First-principles data

[HSE06+TS (on r2SCAN+U+rVV10's structures)] CuO₁₃S₄ (space group #2), scheme: MBD-FI, parts: layers: HSE06+TS exfoliation energy = 10.4 meV/Å²